{"formula": "Fe4Zn3", "case": "(001)-cut slab, parent-cubic {100} orientation, thickness of about 10 Å, with replacement of the outermost zinc by indium", "xc": "WC", "density of states within about 0.2 eV of the Fermi energy [states/eV per atom]": 0.762, "spin polarization around the Fermi energy [%]": -0.01, "largest on-site spin moment [Bohr magnetons]": 2.160}
{"formula": "Hf2NiC(0 0 1) surface", "sg": "#63", "case": "6.7-Å-thick slab", "xc": "HSE06", "density of states within about 0.2 eV of the Fermi energy [states/eV per atom]": 0.262}
{"formula": "Ba5Sr4Mg", "sg": "#123", "xc": "BEEF-vdW", "density of states within about 0.2 eV of the Fermi energy [states/eV per atom]": 1.475}
{"formula": "Hf4AuS8(0 0 1) surface", "sg": "#216", "case": "10.4-Å-thick slab", "xc": "PBEsol", "density of states within about 0.2 eV of the Fermi energy [states/eV per atom]": 0.259}